Simulation summary

Task: estimate the r2SCAN ΔSCF on r2SCAN+rVV10 geometries result for a Cl atom (in Cl2HSi; bonded to Si; accepting an H bond from O; one of 2 alike) of reacted SiHCl3 (split into Cl2HSi (on O) and Cl (on La)) on hydroxylated hexagonal La2O3(0001), with 10.0 OH per nm² (coverage 0.83 per nm²) (remark: not checked against measurements; one of several forms of this termination; the surface is metastable, as it has a lower form; other products may be lower; a little less sure, as it converged slowly).
Answer: E<sub>B</sub>(Cl 2p3/2) − E<sub>B</sub>(Cl 2p3/2, Cl bonded to Si in SiHCl<sub>3</sub> gas) -2.59 eV and electronic relaxation part of the chlorine 2p3/2 XPS shift, referenced to Cl attached to Si in SiHCl<sub>3</sub> vapour -1.09 eV

Q: What does DD-r2SCAN give for the Sn-Zn pair (Sn<sub>Si</sub>–Zn<sub>Si</sub>) in c-Si (spin magnetic moments of 1 and 0 μB in charge states -1 and -2, respectively) (remark: such values missed their lab check)?
A: The emission linewidth at 0 K for hole capture by the -2 charge state is 0.13 eV.

Task: estimate the HSE06 on r2SCAN geometries result for an O atom (bonded to 1 Ga and 2 Zn; 3.16 Å from the defect) at an O vacancy with one H 2.1 Å away (charge -1; as H on metal; the missing O was bonded to 1 Ga and 3 Zn; the metals nearest to the vacant site are Ga at 1.5 Å, Zn at 1.7 Å, Zn at 1.8 Å, Zn at 2.0 Å and Zn at 3.3 Å) in a-InGaZnO (In:Ga:Zn = 1:1:2) (remark: such values missed their lab check; a learned potential made the glass; it may ionize in a larger cell; metals trap two of the electrons, and in HSE06 such forms are almost never as stable as charge +1).
Answer: ¹⁷O quadrupolar coupling constant C_Q 5.77 MHz

Q: What does r2SCAN-D4/SMD//B3LYP-D4 give for the aqueous cleavage of the Si-O bond of Si(OH)3-OSi(OH)2F (a cluster model of SiO2) by HF2⁻ (3 further explicit waters, etchant at 1 mol/L, an alternative to the lowest path found, associative path) (remark: this method missed its lab check)?
A: The ΔG‡(25 °C, largest rise from reactants or any earlier minimum) is 57.2 kJ/mol.

Task: estimate the DFT-r2SCAN result for As on Ga's site at the Ga core of the 90° Shockley partial in GaP (gallium phosphide) (F-43m) (Burgers vector 1/6⟨112⟩, line along ⟨110⟩, glide plane (111), core structure: glide set, with the double-period reconstruction, one defect per 15.4 Å of line) (remark: not checked against measurements; includes the potential of a charged line, which depends on the cell).
Answer: charge transition level ε(+2/+1) at the dislocation core, relative to the bulk VBM 0.88 eV and charge transition level ε(+1/0) at the dislocation core, relative to the bulk VBM 1.16 eV

Task: estimate the r2SCAN ΔSCF on r2SCAN+rVV10 geometries result for a surface O atom (bonded to 3 Hf; 2.7 Å below the adsorbate-free surface's top heavy atom; one of 2 alike) beside intact adsorbed CHF3 on pristine (001) facet of m-HfO<sub>2</sub> (adsorption density 0.95 nm⁻²) (remark: its lab check passed, but had no case like this; the surface is metastable, as it has a lower form; a bond of the surface opens).
Answer: O 1s core ionization energy (relative to the vacuum level of the surface with no adsorbate, calibrated using one experimental peak) 535.96 eV, E<sub>B</sub>(O 1s) − E<sub>B</sub>(substrate O 1s) -0.08 eV, initial-state component of the O 1s binding energy shift with respect to the substrate line -0.17 eV and final-state term of ΔE<sub>B</sub>(O 1s) relative to the substrate peak 0.09 eV

Q: What does PBEsol ΔSCF on r2SCAN+rVV10 geometries give for a C atom (in CH3; bonded to 3 H, and to Si of the surface; one of 2 alike) of reacted InMe3 (split into CH3In (on N) and 2 × CH3 (on Si)) on clean (10-10) surface of β-Si<sub>3</sub>N<sub>4</sub> (adsorption density 0.76 nm⁻²) (remark: not checked against measurements; other products may be lower)?
A: The C 1s binding energy shift with respect to C bound to 3 H and one In in gaseous trimethylindium is 0.90 eV.

Q: What does binary-encounter-Bethe (BEB) theory on G0W0 levels//ωB97X-D3(BJ) give for gaseous Hf(OMe)4(OMe2) (name: (dimethyl ether)tetramethoxohafnium) (remark: not checked against measurements)?
A: The Maxwellian EII rate coefficient at kT_e = 2 eV is 7.6e-16 m³/s, the Maxwellian EII rate coefficient at kT_e = 3 eV is 6.2e-15 m³/s, the Maxwellian EII rate coefficient at kT_e = 5 eV is 4.1e-14 m³/s and the Maxwellian EII rate coefficient at kT_e = 10 eV is 2.2e-13 m³/s.